Computed values

Cd2STe (space group #115), ε = +3.6% along [100], all other strain components zero by B3LYP → computed band gap 1.4 eV
K2GaScO4 (space group #10) by HISS+SOC (remark: without LO-TO splitting) → maximum zone-center phonon frequency (no LO-TO splitting) 597 cm^-1
Mn2BiSe (space group #12) by DFT-LDA → electronic density of states near the Fermi level (within about 0.4 eV) 0.622 states/eV per atom, spin polarization near EF -39.30 %, highest spin magnetic moment among all atomic sites 4.319 μB
Re3Se4Te2 (space group #164) by vdW-DF2 → formation energy from the elements 0.2 eV atom⁻¹
Mn2Co3Al (space group #65), +2.25% equibiaxial strain in (100) by HSEsol → average volume per atom 13 Å3/atom
Na4AuHCl2 (space group #10) by MACE-MPA-0 (machine-learned potential) → wavenumber of the lowest-lying optical phonon at the Brillouin zone centre (negative if imaginary) -27.84 cm^-1
Li2PbGeS4 (space group #121), uniaxially strained by +1.2% along [001] by DFT-LDA → computed min. direct gap 2.181 eV
TiWSi (space group #129) by optB88-vdW → average volume per atom 16 Å3/atom
CsRbNa2Ti2O6 (space group #38) by r2SCAN meta-GGA → average volume per atom 15 Å3/atom
Ba2SrSnO (space group #123) by SevenNet-0 (machine-learned potential) → average volume per atom 32 Å3/atom
Ag2Cu2TiTe4 (space group #121), -1.5% equibiaxial strain in (001) by DFT (PBEsol) → average volume per atom 25 Å3/atom
Ba2CdO3 (space group #71) by r2SCAN meta-GGA → formation energy from the elements -2.2 eV atom⁻¹
CaMo2O4 (space group I41/amd), +2.4% uniaxial strain along [100] by HSE06 hybrid DFT → cell length c 7.276 angstrom, density 5.728 g/cm^3, mean nearest-neighbor separation 2.137 angstrom, shortest Mo–neighbor distance in the first coordination shell 2.116 angstrom, maximum first-shell bond length around molybdenum 2.158 angstrom, ⟨ε⊥⟩ -0.726 %
RbHS (space group Cmcm), +2% biaxial strain in the (001) plane by r2SCAN meta-GGA → total (electronic + ionic) dielectric constant 6
Ba2SeTe (space group #166) by r2SCAN meta-GGA → computed min. direct gap 2.370 eV
Hf2Si (dihafnium silicide) (space group #140), +2.4% equibiaxial strain in (001) by DFT-LDA → average volume per atom 18 Å3/atom